We ran r2SCAN molecular dynamics on one impact of a neutral 5 eV H atom on Si(100)-(2×1) surface with all dimers doubly occupied by H (one per dimer atom) (incident along the normal, aimed at a point 0.1 Å from the highest Si atom, on a line that passes 0.58 Å from H 1.4 Å above the top and 0.10 Å from Si at the top, slab at 0 K, at the moment of the greatest force on the projectile) (remark: the total energy wasn't well conserved; one trajectory, not a mean) and found that its projectile KE is 1.29 eV.
When one impact of a neutral 50 eV Ar atom on hydroxylated monoclinic HfO2(-111), with 2.3 terminal OH, 2.3 bridging OH and 2.3 H2O per nm² (incident along the normal, on a line that passes 1.16 Å from H 0.2 Å above the top and 1.18 Å from O 0.3 Å below the top, slab at 0 K, at the moment of the greatest force on the projectile) is calculated with r2SCAN molecular dynamics (remark: the total energy wasn't well conserved; one trajectory, not a mean), the projectile KE is 4.71 eV.